First-principles data

With DFT-PBEsol, we obtain for the (010) surface of Ca2GaSb (Amm2) (9.2 Å film) an average nearest-neighbor distance of 2.924 angstrom, a z_max − z_min of the slab's atomic positions of 6.946 angstrom and a minimum nearest-neighbour distance of 2.708 angstrom.

With DFT-r2SCAN, we obtain for the (110) surface of chalcopyrite BeSiAs2 (I-42d) (7.5 Å film) an electron affinity χ of 4.74 eV.

Calculations on a neutral vacancy on the Ga sublattice (site 1 of 2) in InGaAlN3 (P3m1) (simulation box of 36 atoms) with DFT-PBEsol yield an avg. 1NN radial relaxation around the defect (+ outward, − inward) of 0.293 angstrom and a maximum host-atom displacement Δr_max of 0.408 angstrom.

Calculations on the Pb2SnS2Se(010) surface (Cm) (6.4-Å-thick slab) with DFT-PBE yield a VBM depth below vacuum of 4.48 eV.

Calculations on a neutral vacancy on the Se sublattice (site 1 of 3) in a sheet of TaSn2S3Se3 (simulation box of 27 atoms) with DFT-r2SCAN yield an electronic DOS in a window of about ±0.4 eV centered on the Fermi energy of 0.213 states/eV per atom.

Calculations on a free-standing 2D crystal of zirconium(IV) telluride (P-3m1) (N = 2 layers) with PBE+D3(BJ) yield an average nearest-neighbor distance of 2.891 angstrom, a separation of the outermost nuclei along the surface normal of 10.27 angstrom and an average interlayer spacing of 6.603 angstrom.

With DFT-PBE, we obtain for the In2PAs(11-20) surface (R3m) (4.3-Å-thick slab) a surface energy γ of 0.40 J/m².

With DFT-r2SCAN, we obtain for a neutral Te vacancy (next to 3 Re) in MoRe3S4Te4 (R3m) (24-atom cell) (remark: doubtful) an electronic DOS in a window of about ±0.4 eV centered on the Fermi energy of 0.305 states/eV per atom.